| Compound | Symmetry | Functional | Result |
|---|---|---|---|
| CuPt-ordered In2SbAs | - | r²SCAN+rVV10 | interband ε2 (0.5 eV) 2.5; interband ε2 (0.75 eV) 2.5; interband ε2 (1 eV) 2.4; interband ε2 (1.25 eV) 2.7; interband ε2 (1.5 eV) 4.1; interband ε2 (2 eV) 13 |
| Sc4Pd3Pt2 | C2/m | DFT (r2SCAN) | interband ε2 (0.5 eV) 70; interband ε2 (0.75 eV) 50; interband ε2 (1 eV) 34; interband ε2 (1.25 eV) 26; interband ε2 (1.5 eV) 18; interband ε2 (2 eV) 12 |
| Cu9Ga2Ge | P4/mmm | DFT (r2SCAN) | interband ε2 (3 eV) 7.1; interband ε2 (5 eV) 6.7 |
| Sc3Hf2TiN6 | C2/m | DFT (r2SCAN) | interband ε2 (0.5 eV) 55; interband ε2 (0.75 eV) 31; interband ε2 (1 eV) 14; interband ε2 (1.25 eV) 7.0; interband ε2 (1.5 eV) 4.5; interband ε2 (2 eV) 1.8 |